First-principles data

We ran r²SCAN on HSE06 geometries on a Ta substitutional on Ti in rutile (TiO2) (charge 0, spin 1/2, about C2v symmetry, nucleus: Ti with 6 O at 1.86 to 2.03 Å, 2.86 Å from the atom with the most spin, the lower in isotropic coupling's size of 2 such) (remark: not checked against measurements; the defect's images may have set the spin's place) and found that its quadrupole coupling eQVzz/h of ⁴⁷Ti is 22.3 MHz.

When a Ti substitutional on Al adjacent to a Zr substitutional on Al in 2H-AlN (charge -1, spin 1/2, about Cs symmetry, nucleus: Ti with 4 N at 2.01 to 2.09 Å, part of the defect, 2.66 Å from the atom with the most spin) is calculated with PBEsol on HSE06 geometries (remark: not checked against measurements; the ground state is unsure), the quadrupole coupling eQVzz/h of ⁴⁷Ti is -32.5 MHz.

We ran r²SCAN on HSE06 geometries on an Ag substitutional on Ti in tetragonal SrTiO3 [#140] (charge -2, spin 1/2, about Ci symmetry, nucleus: Ti with 6 O at 1.84 to 2.01 Å, 3.89 Å from the atom with the most spin, mean of 2 alike) (remark: not checked against measurements; some of the distortion may be the host's own) and found that its quadrupole coupling eQVzz/h of ⁴⁷Ti is -19.6 MHz.